According to r²SCAN+SOC, MgPd₅Al₄ (space group No. 123) (remark: doubtful: it includes the strain energy of another functional's geometry) has a formation energy per atom of -0.88 eV atom⁻¹. At the HSE06 level, CoPtNi₃ (11-20) (space group No. 160) (film thickness 3.9 Å) shows a magnetic moment per atom of 1.09 Bohr magnetons per atom. At the r²SCAN level, PdAgSn₄ (101) (space group No. 123) (film thickness 3.8 Å) shows a mean distance to the closest neighbouring atom of 2.753 angstrom, a height difference between the highest and lowest nuclei in the film of 1.744 angstrom and a min. internuclear distance of 2.701 angstrom. According to PBEsol, Y₅SbBi₄ (100) (space group No. 71) (film thickness 4.4 Å) has an ionization potential (IP) of 4.21 eV.